DFT results

a Si dangling bond (backed by three C) near the interface of SiO2 on the polar faces of 4H-SiC (model 3) (0.6 Å into the 4H-SiC from interface 1, the Si face, (0001), of 4H-SiC against SiO2, total charge -1, reaction: Si-H + H in a bond of the channel → bare Si + H2) was studied in r2SCAN + harmonic transition-state theory (remark: one path at one site in one model; the bonds that change differ from those named; only H's modes are counted; no tunnelling; the same calculation in HSE06 missed its lab check), where its k$_{H}$/k$_{D}$ for the forward reaction at 125 °C equals 2.0, its k$_{H}$/k$_{D}$ for the forward reaction at 400 °C equals 1.6, its reverse H/D kinetic isotope effect at 125 °C equals 1.7 and its reverse H/D kinetic isotope effect at 400 °C equals 1.8. an N vacancy near the interface of Si3N4 on the polar faces of Al0.25Ga0.75N (5.8 Å into the Al0.25Ga0.75N from interface 2, the N face, (000-1), of Al0.25Ga0.75N against Si3N4, total charge +2, reaction: H in the N vacancy → the vacancy + H on a nearby anion) was studied in r2SCAN + harmonic transition-state theory (remark: one path at one site in one model; only H's modes are counted; no tunnelling; not checked against measurements), where its k$_{H}$/k$_{D}$ for the forward reaction at 125 °C equals 1.3 and its k$_{H}$/k$_{D}$ for the forward reaction at 400 °C equals 1.4.